Simulation summary

TaW2SnS8 (Imm2), neutral Li interstitial, 24-atom cell | DFT (LDA) (remark: doubtful: the cells may differ in a second way, such as a distortion that only some of them made, so their differences needn't come from the stated change) | mean density of states in a window of roughly ±0.4 eV centred on EF 0.222 states/eV per atom
ordered MgGa0.5Al1.5O4 (R3m), N_O (next to 3 Al and 1 Mg), substitution level 1/32 | r²SCAN+rVV10 | energy of substitution 6.20 eV